First-principles data

ScCuTe2 in R-3m
functional: SG4
atomic volume: 23.0 Å³/atom

PtTe5 in Cmmm
functional: vdW-DF3-opt2
atomic volume: 29.6 Å³/atom

SrCu3 in R-3m
functional: PET-OMat-S (machine-learned potential)
atomic volume: 20.0 Å³/atom

L12 TiAl3 in Pm-3m, -1.5% biaxial strain in the (001) plane
functional: MACE-MPA-0 (machine-learned potential)
atomic volume: 15.3 Å³/atom

BaLa2Ir in R-3m, +0.5% biaxial strain in the (0001) plane
functional: r²SCAN+SOC
atomic volume: 41.7 Å³/atom

RaAs2O6 in P-31m, +2.4% strain applied along the [1-100] axis
functional: r²SCAN
atomic volume: 14.2 Å³/atom

GaBN2 in R3m
functional: SCAN
atomic volume: 8.6 Å³/atom

Nb3V2W3 in Immm
functional: r²SCAN
atomic volume: 16.0 Å³/atom

YPt2B2 in Fddd
functional: PBEsol
atomic volume: 14.9 Å³/atom

PdNiAu6 in I4/mmm, +1% isotropic strain within the (001) plane
functional: EAM (force field)
atomic volume: 16.1 Å³/atom

GeSi10C5 in P3m1, external pressure of 4 GPa
functional: r²SCAN
atomic volume: 12.4 Å³/atom

MgCu5S5Se in P3m1, +0.75% biaxial strain in the (0001) plane
functional: MACE-MPA-0 (machine-learned potential)
atomic volume: 19.5 Å³/atom